| compound | space group | system | functional | remark | softest optical mode frequency at q = 0 (negative if unstable) [cm⁻¹] |
|---|---|---|---|---|---|
| orthorhombic ScB7N8 | Amm2 | - | PET-OMAD-S+D3(BJ) (machine-learned potential) | - | -303.8 |
| trigonal CoPd2Si6 | P-3m1 | - | MACE-MPA-0 (machine-learned potential) | doubtful: it relaxed to a cell whose proportions differ from the given one's by over 8% | 22.37 |
| Sr3SnTiO7 | I4mm | - | MACE-MPA-0 (machine-learned potential) | - | -133.6 |
| SnSe2 | - | sheet | SevenNet-0 (machine-learned potential) | - | 107.5 |
| cubic HfRh3 | Pm-3m | -3.6% biaxial strain in the (001) plane | DFT-r2SCAN | - | 126.3 |
| cubic LiPdSn2 | Fm-3m | - | DFT-PBEsol | - | 77.34 |
| trigonal InGaAlSb3 | P3m1 | +1.5% biaxial strain in the (0001) plane, other dimensions held | PET-OMat-S (machine-learned potential) | - | 33.04 |
| tetragonal GeSi5 | I-4m2 | -1.5% biaxial strain in the (110) plane | PET-MAD-S 1.6 (machine-learned potential) | - | 120.7 |
| MoS2 | - | sheet, +1.2% biaxial strain in its plane | DFT-PBEsol | - | 281.7 |
| InGa2P2Sb | Imm2 | - | PET-OMat-S (machine-learned potential) | - | 52.97 |
| tetragonal HfZrN2 | P4/mmm | -3% biaxial strain in the (001) plane, other dimensions held | DFT-PBEsol | - | 186.6 |
| trigonal CaMg2Bi2 | P-3m1 | +1% biaxial strain in the (0001) plane, other dimensions held | PBE+D3(BJ) | - | 60.88 |